Computed values

At the r2SCAN level, Ni_Fe in niobium iron boride NbFeB₄ (space group No. 191) (1 in 4) (remark: doubtful: a missing or small moment may come from starting with too little spin, or none) shows a substitution energy of -0.06 eV. At the r2SCAN level, P_B in niobium platinum boride NbPtB (space group No. 63) (1 in 10) shows a substitution energy of 0.86 eV. According to r2SCAN, Mn substituting for Mo in Mo2AsP (space group P-6m2) (1 in 18) has a substitution energy of 0.60 eV. According to HSE06, Si substituting for Se (3-fold site) in Bi2Se3O10 (space group C2/c) (1 in 6) has a substitution energy of -5.18 eV. According to PET-OMat-S (machine-learned potential), Pd_Rh in TiRh₃ intermetallic (space group No. 221) (1 in 24) has a substitution energy of 0.06 eV. According to PBEsol, Mg substituting for Co in MnCoGe (space group P63/mmc) (1 in 12) has a substitution energy of 1.51 eV. According to PET-OMAD-S (machine-learned potential), In_Ge in ordered RuGe₀.₂₅Si₀.₇₅ (space group No. 123) (1 in 4) has a substitution energy of 0.93 eV. According to HSE06, Si_Al (next to 3 P and 1 Sb) in ordered AlP₀.₂As₀.₂Sb₀.₆ (space group No. 160) (1 in 20) (remark: doubtful: it includes the strain energy of another functional's geometry) has a substitution energy of 2.08 eV.